Calculations on Cr7Se8 in C2/m, monoclinic with DFT (PBEsol) yield an energy of formation of -0.3 eV per atom.

With rev-vdW-DF2, we obtain for CaSbTe2F in P4/nmm, tetragonal an energy of formation of -1.5 eV per atom.